Computed values

According to DD-PBE0, Ba2LaO6Ta (R-3) has a theoretical largest eigenvalue gap in the neighborhood of the Fermi level of 5.654 eV and a theoretical E_LUMO − E_HOMO of 5.654 eV.